O vacancy in amorphous Ga–Zn–O with a cation ratio Ga:Zn of 1:1, sample average by r²SCAN + transition-state theory (remark: a learned potential made the glass; not checked against measurements) => log D (base 10, D in cm²/s) at 100 °C with E_F pinned at the CBM and trapping in the 0 charge state -24.1, log D (base 10, D in cm²/s) at 200 °C with E_F pinned at the CBM and trapping in the 0 charge state -19.2, log D (base 10, D in cm²/s) at 300 °C with E_F pinned at the CBM and trapping in the 0 charge state -16.1, log D (base 10, D in cm²/s) at 400 °C with E_F pinned at the CBM and trapping in the 0 charge state -13.9
interstitial H in amorphous In-Ga oxide (In:Ga = 1:1), mean over samples by HSE06 (relaxed in HSE06) + transition-state theory with r²SCAN prefactors (remark: a learned potential made the glass; the activation energy is too high, to judge by measurements) => log₁₀(D / cm² s⁻¹) in charge state +1 at 100 °C -20.2, log₁₀(D / cm² s⁻¹) in charge state +1 at 200 °C -16.1, log₁₀(D / cm² s⁻¹) in charge state +1 at 300 °C -13.4, log₁₀(D / cm² s⁻¹) in charge state +1 at 400 °C -11.6
interstitial hydrogen in amorphous indium gallium zinc oxide (In:Ga:Zn = 2:1:2), sample average by DD-PBE0 + transition-state theory with r²SCAN prefactors (remark: a learned potential made the glass; the activation energy is too high, to judge by measurements) => log₁₀(D / cm² s⁻¹) in charge state +1 at 100 °C -18.6, log₁₀(D / cm² s⁻¹) in charge state +1 at 200 °C -14.9, log₁₀(D / cm² s⁻¹) in charge state +1 at 300 °C -12.6, log₁₀(D / cm² s⁻¹) in charge state +1 at 400 °C -10.9
O vacancy in amorphous In–Ga–O with a cation ratio In:Ga of 2:1, simulation cell of 180 atoms, sample ID 3 by r²SCAN + transition-state theory (remark: a learned potential made the glass; not checked against measurements) => log D (base 10, D in cm²/s) at 200 °C with E_F pinned at the CBM and trapping in the 0 charge state -11.4, log D (base 10, D in cm²/s) at 300 °C with E_F pinned at the CBM and trapping in the 0 charge state -9.6, log D (base 10, D in cm²/s) at 400 °C with E_F pinned at the CBM and trapping in the 0 charge state -8.3
oxygen vacancy in amorphous indium–gallium–zinc oxide (In:Ga:Zn atomic ratio 1:3:2), simulation cell of 168 atoms, sample ID 8 by r²SCAN + transition-state theory (remark: a learned potential made the glass; not checked against measurements) => log₁₀(D / cm² s⁻¹) in charge state +2 at 100 °C -22.2, log₁₀(D / cm² s⁻¹) in charge state +2 at 200 °C -17.9, log₁₀(D / cm² s⁻¹) in charge state +2 at 300 °C -15.1, log₁₀(D / cm² s⁻¹) in charge state +2 at 400 °C -13.1
a-Ga-Zn-O (Ga:Zn = 1:5) containing an H_i defect, simulation cell of 150 atoms, sample ID 2 by HISS + transition-state theory with r²SCAN prefactors (remark: a learned potential made the glass; the activation energy is too high, to judge by measurements) => log D (base 10, D in cm²/s) at 100 °C with E_F pinned at the CBM and trapping in the -1 charge state -20.9, log D (base 10, D in cm²/s) at 200 °C with E_F pinned at the CBM and trapping in the -1 charge state -16.8, log D (base 10, D in cm²/s) at 300 °C with E_F pinned at the CBM and trapping in the -1 charge state -14.1, log D (base 10, D in cm²/s) at 400 °C with E_F pinned at the CBM and trapping in the -1 charge state -12.2
interstitial H in amorphous In-Ga-Zn oxide (In:Ga:Zn = 10:1:1), 177-atom sample no. 3 by DD-PBE0 + transition-state theory with r²SCAN prefactors (remark: a learned potential made the glass; the activation energy is too high, to judge by measurements) => log₁₀(D / cm² s⁻¹) in charge state +1 at 100 °C -18.0, log₁₀(D / cm² s⁻¹) in charge state +1 at 200 °C -14.4, log₁₀(D / cm² s⁻¹) in charge state +1 at 300 °C -12.1, log₁₀(D / cm² s⁻¹) in charge state +1 at 400 °C -10.5
vacant O site in amorphous InGaZnO₄, simulation cell of 168 atoms, sample ID 4 by HISS + transition-state theory with r²SCAN prefactors (remark: a learned potential made the glass; not checked against measurements; the highest saddle's energy is only estimated) => log D (base 10, D in cm²/s) at 100 °C with E_F pinned at the CBM and trapping in the 0 charge state -23.3, log D (base 10, D in cm²/s) at 200 °C with E_F pinned at the CBM and trapping in the 0 charge state -18.7, log D (base 10, D in cm²/s) at 300 °C with E_F pinned at the CBM and trapping in the 0 charge state -15.7, log D (base 10, D in cm²/s) at 400 °C with E_F pinned at the CBM and trapping in the 0 charge state -13.6
a-In-Zn-O (In:Zn = 1:2) containing an H_i defect, simulation cell of 156 atoms, sample ID 2 by r²SCAN + transition-state theory (remark: a learned potential made the glass; the activation energy is too high, to judge by measurements; corrected for the glass's own relaxation) => log₁₀(D / cm² s⁻¹) in charge state +1 at 100 °C -19.8, log₁₀(D / cm² s⁻¹) in charge state +1 at 200 °C -15.9, log₁₀(D / cm² s⁻¹) in charge state +1 at 300 °C -13.3, log₁₀(D / cm² s⁻¹) in charge state +1 at 400 °C -11.6
a-Ga-Zn-O (Ga:Zn = 2:1) containing an H_i defect, simulation cell of 168 atoms, sample ID 6 by HSE06 (relaxed in HSE06) + transition-state theory with r²SCAN prefactors (remark: a learned potential made the glass; the activation energy is too high, to judge by measurements; the highest saddle's energy is only estimated) => log₁₀(D / cm² s⁻¹) in charge state +1 at 100 °C -18.7, log₁₀(D / cm² s⁻¹) in charge state +1 at 200 °C -15.0, log₁₀(D / cm² s⁻¹) in charge state +1 at 300 °C -12.6, log₁₀(D / cm² s⁻¹) in charge state +1 at 400 °C -10.9
oxygen vacancy in amorphous indium–gallium–zinc oxide (In:Ga:Zn atomic ratio 3:1:1), sample average by DD-PBE0 + transition-state theory with r²SCAN prefactors (remark: a learned potential made the glass; not checked against measurements) => log D (base 10, D in cm²/s) at 100 °C with E_F pinned at the CBM and trapping in the 0 charge state -20.4, log D (base 10, D in cm²/s) at 200 °C with E_F pinned at the CBM and trapping in the 0 charge state -16.2, log D (base 10, D in cm²/s) at 300 °C with E_F pinned at the CBM and trapping in the 0 charge state -13.6, log D (base 10, D in cm²/s) at 400 °C with E_F pinned at the CBM and trapping in the 0 charge state -11.7
a-In-Ga-O (In:Ga = 3:1) containing an H_i defect, simulation cell of 180 atoms, sample ID 4 by HISS + transition-state theory with r²SCAN prefactors (remark: a learned potential made the glass; the activation energy is too high, to judge by measurements; the highest saddle's energy is only estimated) => log₁₀(D / cm² s⁻¹) in charge state +1 at 100 °C -15.6, log₁₀(D / cm² s⁻¹) in charge state +1 at 200 °C -12.7, log₁₀(D / cm² s⁻¹) in charge state +1 at 300 °C -10.8, log₁₀(D / cm² s⁻¹) in charge state +1 at 400 °C -9.6